According to CCSD(T)//ωB97X-D3(BJ), the gas-phase dissociative ionization e⁻ + Cr(OH) → Cr + OH⁺ + 2 e⁻ (remark: not checked against measurements) has a thermodynamic threshold energy at 0 K of 16.69 eV.
At the ωB97M-V/SMD//B3LYP-D4 level, the intermediate in the aqueous cleavage of the Si-C bond of Si(OH)3-CH2OH (a cluster model of a low-k film, as made or after a plasma) by water (3 further explicit waters, in pure water, associative path; at this point: adduct) shows a Si(central)–C(leaving) Wiberg index of 0.71, a partial charge on the central Si from IAO population analysis of 1.76 e and an IAO-derived partial atomic charge on the C being displaced of -0.48 e.
At the DFT-r2SCAN level, Bi<sub>3</sub>Ba in Pm-3m (r2SCAN-optimized geometry) (remark: without dispersion, so weakly bound layers or chains may lie too far apart; the lattice has imaginary phonons at 295 K in one or more functionals) shows a Fermi velocity averaged over the Fermi surface of 10.4 ×10⁵ m/s.
At the CCSD(T) with measured sublimation enthalpies and rev-vdW-DF2's formation energy of the solid level, the reaction RuH2(PF3)4(g) + 18 AlH3(N(CH3)3)(g) → RuAl6(s) + 12 AlH2F(g) + 18 N(CH3)3(g) + 10 H2(g) + 4 PH3(g) shows a reaction enthalpy at 298 K of 1.29 eV.
At the transition-state theory on ωB97M-V//r2SCAN+rVV10 level, the reaction O-H* + MoO2Cl2 → O-MoO2Cl* + HCl at a full inhibitor layer of (dimethylamino)trimethylsilane (bound by SiMe3(NMe2) + H* → SiC3H9* + C2H7N; 0.7 per nm²) on methylated a-SiO<sub>2</sub> representing SiOCH, with surface densities of 2.8 nm⁻² for Si-CH<sub>3</sub> and 1.4 nm⁻² for OH (1.45 nm² periodic slab, gas held at 10 Pa) (remark: not checked against measurements; one patch of a glass that a learned potential made; the slab may have a lower form; with estimated vibrations) shows an Arrhenius activation energy for reaction from the adsorbed state (400 °C) of 1.06 eV, a log10(k/s⁻¹) from the adsorbed state at 400 °C of 4.6, a log10 of the rate constant of the reverse reaction in s⁻¹ at 400 °C of 7.6, an Arrhenius desorption energy E<sub>des</sub> of the gaseous product, T = 400 °C of 0.25 eV, a decadic logarithm of the rate constant for release of the gaseous product from the surface in s⁻¹ at 400 °C of 13.0 and a log10 of the reaction probability at 400 °C of -9.2.
According to r2SCAN ΔSCF on r2SCAN+rVV10 geometries, an N atom (in C2H6N; bonded to 2 C, and to 2 Mo of the surface) of the adsorbed product of the step Ti(NMe2)4 → Ti(NMe2)3* + NMe2* on bare Mo(110) (coverage 0.89 per nm²) (remark: not checked against measurements; the product may have lower forms) has a N 1s BE shift vs. N bonded to 2 C and Ti in Ti(NMe2)4(g) (adsorbate-free surface WF added) of 0.29 eV, an initial-state part of the N 1s shift (relative to N bonded to 2 C and Ti in gaseous Ti(NMe2)4, after adding the adsorbate-free surface's work function) of 2.46 eV and a final-state (screening) part of the N 1s shift (relative to N bonded to 2 C and Ti in gaseous Ti(NMe2)4, after adding the adsorbate-free surface's work function) of -2.17 eV.
According to RPBE//rev-vdW-DF2, the reaction N2* → 2 N* on Co(0001) has an activation barrier relative to the adsorbed reactant of 2.19 eV and a transition-state level on the energy profile, with the gas-phase reactant as zero of 2.07 eV.
According to DFT-HSE06, interstitial H near the interface of amorphous HfO2 on amorphous InGa3Zn2O8 (1.4 Å into the amorphous InGa3Zn2O8 from interface 1, bonded to 1 O at charge +1, bonded to 1 In + 1 Zn at charge -1) (remark: one site in one model; a metastable level; includes a wider rearrangement of the stack; this method missed its lab check; includes rebonding) has a vertical charge transition level above the VBM of amorphous InGa<sub>3</sub>Zn<sub>2</sub>O<sub>8</sub> (charge 0 → -1) of 3.85 eV, a relaxation energy after the vertical transition from charge 0 to -1 of 2.23 eV, a vertical charge transition level above the VBM of amorphous InGa<sub>3</sub>Zn<sub>2</sub>O<sub>8</sub> (charge -1 → 0) of 0.41 eV, a relaxation energy after the vertical transition from charge -1 to 0 of 1.21 eV and a ΔQ between the relaxed geometries of charge states 0 and -1 of 12.0 amu^½ Å.
At the PBEsol ΔSCF on r2SCAN+rVV10 geometries level, a Mo atom (in Cl3Mo; bonded to 3 Cl, and to 7 Al of the surface) of the adsorbed product of the step MoCl4* → MoCl3* + Cl* (earlier: MoCl5 dissociates at its bond to Cl) on clean Al(111) (0.91 nm⁻² coverage) (remark: not checked against measurements; the product may have lower forms; less sure for a transition metal in a compound) shows a vacuum-referenced Mo 3d5/2 binding-energy shift from Mo bonded to 6 C in gas-phase molybdenum hexacarbonyl (using the adsorbate-free surface's work function) of -3.37 eV.
According to CCSD(T)//ωB97X-D3(BJ), dissociative ionization of gaseous SeO<sub>2</sub>(OH) by electron impact to give SeO<sub>2</sub> + OH⁺ + 2 e⁻ (remark: not checked against measurements) has a thermodynamic threshold energy at 0 K of 13.86 eV.
At the DFT-HSE06 level, Si_ad on free-standing ML 2H-MoS<sub>2</sub> (remark: such sites, shapes and spins missed their lab check) shows a Si height above the top atomic layer in charge state +1 of 1.67 Å, a net Bader charge of Si in the +1 charge state of 0.95 e, a total spin magnetization for charge state 0 of 2 μB, a d<sub>NN</sub>(Si–S), q = 0 of 2.17 Å, a Si height above the top atomic layer in charge state 0 of 2.18 Å and a net Bader charge of Si in the 0 charge state of 0.55 e.
At the BEEF-vdW on rescaled rev-vdW-DF2 geometries level, inward diffusion of F at the Si-terminated CoSi2(111) surface (2.0 F atoms/nm², from its most stable site up to 2.58 Å deep to that 2.58 to 5.16 Å deep) (remark: not checked against measurements; the thin clean slab is slightly more stable with its upper planes slid) shows an E<sub>a</sub> (overall, without ZPE) of 0.57 eV.
At the rev-vdW-DF2 level, splitting of chemisorbed CH<sub>3</sub>NH<sub>2</sub> into adsorbed CH<sub>3</sub>NH and a hydrogen adatom on Si-terminated NiSi<sub>2</sub>(111) (remark: this method missed its lab check) shows an activation barrier relative to the adsorbed reactant of 0.94 eV and a transition-state level on the energy profile, with the gas-phase reactant as zero of -0.13 eV.
According to PBE0-D3(BJ)//ωB97X-D3(BJ), the gas-phase dissociative ionization e⁻ + Ti(SiMe3)Cl3 → Ti(SiMe3)Cl2 + Cl⁺ + 2 e⁻ (remark: not checked against measurements) has a thermodynamic threshold energy at 0 K of 17.42 eV.
According to LAK on r2SCAN geometries, an O atom (neighbours Ga at 1.90 Å (which has 5 O), In at 2.12 Å (5 O), In at 2.17 Å (5 O), In at 2.35 Å (5 O); 3.16 Å from the defect) at an O vacancy (charge +2; the missing O was bonded to 2 In and 2 Zn; nearest metals In at 2.0 Å, Zn at 2.4 Å, In at 2.7 Å, Zn at 2.8 Å and In at 3.4 Å) in amorphous multicomponent oxide with In, Ga and Zn cations in a mole ratio of 4:1:1 (remark: such values missed their lab check; a learned potential made the glass; includes a lasting rearrangement of the glass) has a ¹⁷O quadrupolar coupling constant C_Q of 2.51 MHz and an electric field gradient asymmetry parameter of 0.29.
At the B2GP-PLYP-D3(BJ)//ωB97X-D3(BJ) level, the gas-phase dissociative ionization e⁻ + SH(OiPr) → SH + OiPr⁺ (rearranged) + 2 e⁻ (remark: not checked against measurements) shows a thermodynamic threshold energy at 0 K of 8.14 eV.
At the HSE06 on r2SCAN geometries level, an In atom (bonded to 5 O; 3.90 Å from the defect) at an O vacancy holding one H (charge +1; as H on metal; the missing O was bonded to 1 In, 2 Ga and 1 Zn; nearest metals Ga at 1.8 Å, Zn at 2.0 Å, Ga at 2.3 Å, In at 2.6 Å and In at 3.3 Å) in amorphous multicomponent oxide with In, Ga and Zn cations in a mole ratio of 2:1:3 (remark: such values missed their lab check, which had only other elements; a learned potential made the glass) shows an indium-115 quadrupolar coupling C_Q of 297 MHz.
At the ωB97M-V//ωB97X-D3(BJ) level, the gas-phase dissociation BMeI2 → BMeI + I (remark: not checked against measurements) shows a bond dissociation energy at 0 K of 3.50 eV.
According to ωB97X-D3(BJ), gaseous GaCl(OEt)⁺ (singlet, cation of: chloro(ethoxo)gallium) has a Ga-Cl internuclear distance of 2.025 Å, a Ga-O internuclear distance of 1.705 Å and a Cl–Ga–O angle of 173 degrees.
At the r2SCAN+rVV10 level, the reaction Na-O + H2O → Na-OH + H-O of one molecule with one Na-O bond in Na<sub>2</sub>Si<sub>2</sub>O<sub>5</sub> in the amorphous state (at one 2.33 Å bond picked as typical, with the attacked Na bonded to 5 O, and the leaving O to 1 Si and 3 Na at angles of 94°, 101° and 113° to the bond, with the molecule beside it, before it reacts) (remark: a learned potential made the glass; other bonds change too) shows an interatomic distance from the attacked Na center to the leaving-group O of 2.30 Å, a distance of the molecule's oxygen atom from the attacked sodium atom of 2.30 Å, a d(O_molecule–H_transferred) of 0.97 Å and an O(leaving)–H(transferred) distance of 3.55 Å.
At the RPBE on rescaled rev-vdW-DF2 geometries level, one zinc atom incorporated in MnP-type RhSi at the silicon lattice site 1.4 Å below the (011) surface terminated by silicon (indexed with b < a < c) (remark: the same calculation in rev-vdW-DF2 missed its lab check on pure metals) shows a Zn_Si defect formation energy with chemical potentials from solid Zn and solid Si of 1.56 eV and a segregation energy relative to the equivalent site 4.2 Å below the surface (negative if this site is favored) of 0.04 eV.
According to rev-vdW-DF2, CH<sub>3</sub>CH<sub>2</sub>OH* + F* → CH<sub>3</sub>CH<sub>2</sub>O* + HF* on Ir(111) (remark: not checked against measurements) has a reaction energy E<sub>rxn</sub>, non-interacting separate adsorbates of 0.18 eV.
At the transition-state theory on rev-vdW-DF2//r2SCAN+rVV10 level, the reaction H2O(g) → OH* + H* (dissociative adsorption; OH goes to the Si atom and H to the Ge atom) at the two atoms of one dimer (bare Si and bare Ge) on otherwise H-passivated Si(001)-2×1 surface (slab model with a 2.36 nm² lateral cell) (remark: r2SCAN+rVV10 missed its lab check on barriers) shows a lg(r/s⁻¹) per free surface site, gas → TS, 1 Torr, 400 °C of 4.8, a lg(r/s⁻¹) per free surface site, gas → TS, 1 Torr, 600 °C of 4.2, a lg(r/s⁻¹) per free surface site, gas → TS, 1 Torr, 800 °C of 3.9, a lg(r/s⁻¹) per free surface site, gas → TS, 1 Torr, 1000 °C of 3.7, a log10 k<sub>ads</sub>→TS (k in s⁻¹) at 400 °C of 10.7 and a log10 k<sub>ads</sub>→TS (k in s⁻¹) at 600 °C of 11.1.
At the rev-vdW-DF2//r2SCAN+rVV10 level, the reaction Hf(NMe2)4 → HfC8H24N4(H)* (in which the surface's O-H bond parts, with what it took from the surface in brackets; Hf(NMe2)4 = tetrakis(dimethylamido)hafnium) at a full inhibitor layer of pivalic acid (bound by tBuCOOH + OH* → C5H9O2* + H2O; 3.3 per nm²), less one molecule per cell, on a-HfO<sub>2</sub> (6.7 OH/nm²) (1.19 nm² of surface per supercell) (remark: not checked against measurements; a product has no bond to the surface, and might desorb; one patch of a glass that a learned potential made) shows an energy of the adsorbed products relative to the separated reactants of -0.52 eV.